DFT results

Crystal	System	Theory	Remark	Bader charge of Cd [e]	net spin moment [μ_B]
Cd interstitial in carbon-doped oxide (SiCOH) with CH3:Si = 2:3	charge +1, mean over cells' lowest sites	r2SCAN	the glass is a bond-switching model	0.84	1